r²SCAN gives Ca2SnO4 (No. 138) a m_h* (ab plane) of 3.7 m_e and a hole effective mass along the c axis of 14 m_e.
r²SCAN gives K2BaThO4 (No. 10) a hole effective mass at 10 degrees from the crystallographic c direction of 1.1 m_e, a m_h* along b of 7.3 m_e and a valence-band hole effective mass at an angle of 10° to the reciprocal axis a* of 14 m_e.
r2SCAN+rVV10 predicts that Tl2PbSiO4 (No. 31) has a hole eff. mass (a direction) of 1.0 m_e, a hole effective mass along the c axis of 1.1 m_e and a m_h* along b of 2.3 m_e.
r²SCAN gives Cs2LiAgF6 (No. 164) a m_h* (ab plane) of 46 m_e and a hole effective mass along the c axis of 31 m_e.
r²SCAN predicts that Fr2Ga2As2O7 (Imm2) has a m_h* along b of 1.6 m_e and a hole eff. mass (a direction) of 18 m_e.
r²SCAN gives Rb3Ca2NpO6 (C2/m) a m_h* at 10° from [101] of 14 m_e and a m_h* at 4° from [10−1] of 21 m_e.
r2SCAN+rVV10 gives Cs2Ga2As2O (No. 12) a m_h* along b of 0.76 m_e, a valence-band hole effective mass at an angle of 18° to the reciprocal axis a* of 2.3 m_e and a hole effective mass at 18 degrees from the crystallographic c direction of 5.3 m_e.
r2SCAN+rVV10 predicts that Sr2TeS (No. 194) has a m_h* (ab plane) of 0.67 m_e and a hole effective mass along the c axis of 1.4 m_e.
r2SCAN+U+rVV10 gives Rb2NaTiCl6 (No. 12) a m_h* along b of 43 m_e.
r2SCAN+U predicts that γ-NaFeO2 has a m_h* (ab plane) of 3.6 m_e and a hole effective mass along the c axis of 4.1 m_e.
r2SCAN+U+rVV10 predicts that K2WCl6 (No. 12) has a valence-band hole effective mass at an angle of 24° to the reciprocal axis a* of 2.3 m_e, a m_h* along b of 5.1 m_e and a hole effective mass at 24 degrees from the crystallographic c direction of 5.9 m_e.
r2SCAN+rVV10 predicts that C12H14N2O2S4 (No. 14) has a hole effective mass along the c axis of 3.1 m_e and a m_h* along b of 9.9 m_e.
r²SCAN predicts that BaCu3GaS4 (P3221) has a m_h* (ab plane) of 1.6 m_e and a hole effective mass along the c axis of 3.0 m_e.
r2SCAN+rVV10 gives CePdI6 (No. 162) a m_h* (ab plane) of 6.0 m_e and a hole effective mass along the c axis of 2.8 m_e.
r2SCAN+rVV10 predicts that C12H16FeN2O8 (No. 2) has a hole effective mass at 18° from the normal to the ab plane of 16 m_e.
r²SCAN predicts that CsK(NO3)2 (C2/c) has a m_h* along b of 8.0 m_e, a m_h* at 7° from [101] of 8.9 m_e and a m_h* at 6° from [10−1] of 36 m_e.
r²SCAN gives defect chalcopyrite HgAl2Se4 (No. 82) a m_h* (ab plane) of 1.8 m_e and a hole effective mass along the c axis of 1.3 m_e.
r²SCAN gives RbH2AsO4 (No. 43) a m_h* along b of 13 m_e, a hole effective mass along the c axis of 25 m_e and a hole eff. mass (a direction) of 30 m_e.
r²SCAN predicts that Ca3C3Cl2 (No. 63) has a hole eff. mass (a direction) of 0.73 m_e, a hole effective mass along the c axis of 3.7 m_e and a m_h* along b of 9.0 m_e.
r²SCAN predicts that PbCuF5 (No. 15) has a valence-band hole effective mass at an angle of 5° to the reciprocal axis a* of 0.29 m_e, a m_h* along b of 1.8 m_e and a hole effective mass at 5 degrees from the crystallographic c direction of 2.8 m_e.
r2SCAN+rVV10 predicts that C6H8N2O3S (P21/c) has a m_h* along b of 3.6 m_e, a valence-band hole effective mass at an angle of 22° to the reciprocal axis a* of 8.3 m_e and a m_h* at 5° from [10−1] of 17 m_e.
r2SCAN+rVV10 predicts that C8H14Cl2Cu2N4S2 (No. 14) has a hole effective mass at 4° from the normal to the ab plane of 5.8 m_e.
r²SCAN gives YBi3Ti3O12 (No. 7) a hole effective mass at 2° from the normal to the ab plane of 1.9 m_e, a m_h* along b of 2.5 m_e and a m* of holes at 2° from the a-axis of 5.5 m_e.
r²SCAN gives Sr2BiGaO6 (No. 14) a m_h* at 14° from [10−1] of 1.9 m_e, a m_h* at 21° from [101] of 2.0 m_e and a m_h* along b of 2.3 m_e.